According to r²SCAN, InGaZnO4 (R3m) doped with sulfur to 7.7×10²⁰ atoms/cm³ (1.56% of the oxygen sites) (crystal with Ga and Zn in separate layers, periodic array of neutral dopants, site beside 1 Ga and 3 Zn, at the undoped r2SCAN lattice, site symmetry 3m, no spin-orbit coupling) (remark: not checked against measurements; another form is close in energy, and other methods may prefer it) has a conduction electron group velocity as a fraction of the undoped band's at the filling level for one electron per dopant atom, corrected for folding by the dopant superlattice of 1.01, a fraction of spectral weight remaining in the unfolded conduction band at the one-electron-per-dopant filling level of 98 %, a proportion of conduction-band wavefunction weight on S sites at E_F assuming one electron per dopant of 1.1 % and a host CB weight on the substitution site before doping (at E_F for one electron per dopant) of 0.7 %. At the HSE06 ΔSCF on r2SCAN+rVV10 geometries level, a surface O atom (bonded to 3 Hf, and to Si of the adsorbate; 1.4 Å below the adsorbate-free surface's top heavy atom) beside the adsorbed product of the step O-SiH2(NHtBu)* + H2O → O-SiH2(OH)* + tBuNH2 (earlier: SiH2(NHtBu)2 binds at O-H and loses NHtBu as tBuNH2) on (-111)-oriented monoclinic HfO2 after surface hydroxylation (2.3 × 10¹⁴ terminal and 2.3 × 10¹⁴ bridging OH groups/cm²) (coverage 0.76 per nm²) (remark: its lab check passed, but had no case like this; the product may have lower forms) shows an O 1s BE (vs. E_vac of the adsorbate-free surface, one-point calibration to experiment) of 535.75 eV and an oxygen 1s core-electron binding energy shift (ΔCEBE) from the same level in the substrate of 0.55 eV. At the transition-state theory with Eckart tunneling on PBE0-D3(BJ)//ωB97X-D3(BJ) level, the reaction of SiClF2CH3 with HF to form SiClF3 and CH4 in the gas phase (remark: the same calculation in ωB97M-V missed its lab check on rates) shows a log10 of the high-pressure-limit rate constant (cm³ molecule⁻¹ s⁻¹) at 100 °C of -33.7, a log10 of the high-pressure-limit rate constant (cm³ molecule⁻¹ s⁻¹) at 200 °C of -29.5, a log10 of the high-pressure-limit rate constant (cm³ molecule⁻¹ s⁻¹) at 300 °C of -26.7 and a log10 of the high-pressure-limit rate constant (cm³ molecule⁻¹ s⁻¹) at 400 °C of -24.7. According to RPBE on r2SCAN geometries, calcium diffusion via vacancies in scandium trialuminide in Pm-3m, No. 221 (on Al's site, paired with a vacancy of Al) (remark: not checked against measurements; activation energies built on it missed their lab check) has a migration barrier in all three dimensions of 1.32 eV and a maximum saddle-point energy of the dopant-moving jumps, with the lowest dopant–vacancy pair as zero of 1.32 eV.